Calculated properties

Compound, System, Method, Remark, Result
carbon dangling bond (three silicon neighbors) with added fluorine near the interface between SiO2 and the (11-20) face of 4H-SiC, 0.9 Å on the 4H-SiC side of interface 2, HISS, "one site in one model; the site was built around H, so may be tight; a lower structure may be missing; not checked against measurements", "reaction energy ΔE for passivation with F2 molecules as the atom reservoir (ΔE < 0 if exothermic, EF at midgap in 4H-SiC) -2.36 eV; ΔEr of passivation by HF releasing 1/2 H2 (ΔEr < 0 exothermic), EF = midgap of 4H-SiC 0.68 eV"
O vacancy with added F near the Si4O5N2/Si(001) interface, 1.5 Å into the a-Si4O5N2 from interface 1, HSE06, one site in one model; not checked against measurements, "reaction energy ΔE for passivation with a reservoir of F2 molecules (Fermi level in the middle of the silicon band gap, negative when exothermic) -3.49 eV; ΔE_pass (from HF, 1/2 H2 released, EF at Si midgap, negative if exothermic) -0.59 eV"
a Si dangling bond (backed by three O) with added F near the interface of SiO2 on Si(001) under 1.5% biaxial tension, 3.6 Å into the amorphous SiO2 from interface 2, HISS, "one site in one model; the site was built around H, so may be tight; a lower structure may be missing; not checked against measurements", "reaction energy ΔE for passivation with a reservoir of F2 molecules (Fermi level in the middle of the silicon band gap, negative when exothermic) -6.44 eV; ΔE_pass (from HF, 1/2 H2 released, EF at Si midgap, negative if exothermic) -3.40 eV"
V_O carrying 2 extra F atoms near the Al2O3 interface with cation-terminated In0.5Ga0.5As(001), "interface 1 (cation-terminated upper (001) face of In0.5Ga0.5As under Al2O3), 0.1 Å into In0.5Ga0.5As", r²SCAN, one site in one model; a nearby site is lower; a lower state of another sort isn't counted; not checked against measurements, "passivation energy referenced to molecular F2 (negative = exothermic, EF at mid-gap of In0.5Ga0.5As) -7.88 eV; passivation reaction energy (negative if exothermic) from 2 HF, releasing H2 (Fermi level at mid-gap of In0.5Ga0.5As) -2.24 eV"
an N dangling bond (backed by three Ga) with added F near the interface of Al2SiO5 on GaN(0001), "1.2 Å into the GaN from interface 2, the N face, (000-1), of GaN against Al2SiO5", HSE06, "one site in one model; the site was built around H, so may be tight; a lower structure may be missing; the passivant doesn't stay bonded at the defect; the defect moves or rebonds away from this site; its depth differs with its charge; not checked against measurements", "passivation energy referenced to molecular F2 (negative = exothermic, EF at mid-gap of GaN) -2.92 eV; passivation energy E_pass (HF in, 1/2 H2 out, negative = exothermic) at midgap Fermi level of GaN -0.01 eV"
an N dangling bond (backed by three Al) with added F near the interface of Al2O3 on Al0.25Ga0.75N(0001), "1.3 Å into the Al0.25Ga0.75N from interface 2, the N face, (000-1), of Al0.25Ga0.75N against Al2O3", r²SCAN, "one site in one model; the site was built around H, so may be tight; a lower structure may be missing; the passivant doesn't stay bonded at the defect; the defect moves or rebonds away from this site; not checked against measurements", "passivation energy referenced to molecular F2 (negative = exothermic, EF at mid-gap of Al0.25Ga0.75N) -1.84 eV; passivation energy E_pass (HF in, 1/2 H2 out, negative = exothermic) at midgap Fermi level of Al0.25Ga0.75N 0.98 eV"
missing As atom with added F near the Al2O3-on-As-terminated-GaAs(001) interface, "0.7 Å deep in GaAs, interface 1, top As-terminated GaAs(001)/Al2O3 interface", HISS, one site in one model; includes a wider rearrangement of the stack; the defect moves or rebonds away from this site; its depth differs with its charge; not checked against measurements, "passivation energy referenced to molecular F2 (negative = exothermic, EF at mid-gap of GaAs) -5.80 eV; passivation energy E_pass (HF in, 1/2 H2 out, negative = exothermic) at midgap Fermi level of GaAs -2.76 eV"
"N substituting for O, with F added, near the a-HfO2/a-In2O3 interface", 5.5 Å into the a-In2O3 from interface 1, r²SCAN, one site in one model; includes a wider rearrangement of the stack; an unsure charge correction; its depth differs with its charge; not checked against measurements, "E_reaction (passivation, F2 reservoir) at EF = E_midgap of amorphous In2O3, negative for exothermic -3.05 eV; energy change on passivation from HF, evolving 1/2 H2, with the Fermi level at midgap of amorphous In2O3 (exothermic < 0) -0.23 eV"
V_O + F near the interface of a-SiO2 on a-InGaZnO4, 0.1 Å into the a-SiO2 from interface 2, HISS, one site in one model; a nearby site is lower; a lower state of another sort isn't counted; not checked against measurements, "E_reaction (passivation, F2 reservoir) at EF = E_midgap of amorphous InGaZnO4, negative for exothermic -4.98 eV; energy change on passivation from HF, evolving 1/2 H2, with the Fermi level at midgap of amorphous InGaZnO4 (exothermic < 0) -1.94 eV"
defect complex V_O + 2 F near the heterointerface of an amorphous HfO2 film on amorphous SiO2, 2.0 Å into the a-HfO2 from interface 1, HISS, one site in one model; the defect moves or rebonds away from this site; a lower structure may be missing; not checked against measurements, "E_reaction (passivation, F2 reservoir) at EF = E_midgap of amorphous HfO2, negative for exothermic -8.06 eV; passivation reaction energy using 2 HF as the source and giving off H2 (negative for exothermic), with EF at mid-gap of amorphous HfO2 -1.97 eV"
two-Si-coordinated N dangling bond with extra F near the interface of Si3N4 and the polar faces of GaN, "amorphous Si3N4 on GaN(000-1) (N face), interface no. 2, 1.8 Å from the interface into the Si3N4", r²SCAN, "one site in one model; the site was built around H, so may be tight; a lower structure may be missing; the passivant doesn't stay bonded at the defect; the defect moves or rebonds away from this site; not checked against measurements", "passivation energy referenced to molecular F2 (negative = exothermic, EF at mid-gap of GaN) -2.64 eV; passivation energy E_pass (HF in, 1/2 H2 out, negative = exothermic) at midgap Fermi level of GaN 0.18 eV"